formula  symmetry  system  theory  remark  result
first intermediate in the cleavage of the Si–O bond of the SiO2 cluster model Si(OSiH3)2F-OSiH3 by HF2⁻ in water  -  3 further explicit waters, etchant at 1 mol/L, associative path; at this point: adduct  B3LYP-D4/C-PCM  -  r(Si–O_leaving) 1.676 angstrom
hexagonal TaSi2  P6_222, #180  Ni interstitial migration  r2SCAN  not checked against measurements  diffusion barrier along [100] 2.40 eV; barrier to long-range 3D migration 2.61 eV; highest saddle-point energy along the Ni diffusion path relative to bulk Ni 3.48 eV
bare (0001) face of Ru  -  one impact of a neutral 5 eV F atom, incident perpendicular to a 0 K slab, targeted 0.1 Å from the uppermost Ru atom, undeflected path passing 0.10 Å from a top Ru atom and 1.48 Å from one 2.0 Å below the top, depths positive below and negative above the uppermost host atom  r²SCAN molecular dynamics  the total energy wasn't well conserved; one trajectory, not a mean  potential energy change at 82.4 fs 2.32 eV
amorphous InGaZnO4 of low density (5.24 g/cm³)  -  Zn atom (neighbours O at 1.96, 1.97, 2.15 and 2.44 Å; H at 1.68 Å; nearest metal Zn at 2.50 Å; 1.68 Å from the defect) at interstitial H (charge -1; as H on metal; nearest metals Zn at 1.7 Å, Zn at 1.8 Å, Zn at 2.9 Å, In at 3.0 Å and Ga at 3.6 Å)  HSE06 on r²SCAN geometries  such values missed their lab check; a learned potential made the glass; usually not the lowest form at this charge; includes a lasting rearrangement of the glass  ⁶⁷Zn NMR quadrupolar coupling parameter C_Q -20.4 MHz; quadrupolar asymmetry 0.84